First-principles data

Calculations on CoIr [P-6m2] with DFT-r2SCAN yield a volume of 12.9 Å³/atom.
Calculations on monoclinic Sr$_2$Mg$_2$Zn [C2/c, no. 15] with DFT-r2SCAN yield a volume of 31.6 Å³/atom.
With DFT-r2SCAN, we obtain for monoclinic Y$_8$CuZn$_2$ [C2/m, no. 12] a volume of 26.9 Å³/atom.
Calculations on MgRhSi [Pnma] with DFT-r2SCAN yield a volume of 15.3 Å³/atom.
With DFT-r2SCAN, we obtain for rhombohedral Sc$_2$MnZn$_{16}$ [R3m, no. 160] a volume of 15.0 Å³/atom.
With DFT-r2SCAN, we obtain for tetragonal Li$_2$PdAuCd$_4$ [P4/mmm, no. 123] a volume of 17.6 Å³/atom.
Calculations on CsSiF5 [Imm2] with DFT-r2SCAN yield a volume of 22.1 Å³/atom.
Calculations on Y5Al [C2/m] with DFT-r2SCAN yield a volume of 30.4 Å³/atom.
With DFT-r2SCAN, we obtain for tetragonal SrMgAgSi$_2$ [I-4m2, no. 119] a volume of 21.1 Å³/atom.
With r2SCAN+rVV10, we obtain for monoclinic AgCrO$_4$ [C2/m, no. 12] a volume of 13.7 Å³/atom.
Calculations on triclinic K$_2$Co(NO$_2$)$_2$Cl$_2$ [P-1, no. 2] with r2SCAN+U yield a volume of 18.6 Å³/atom.
Calculations on rhombohedral HgMnTe$_2$ [R3m, no. 160] with r2SCAN+rVV10 yield a volume of 26.9 Å³/atom.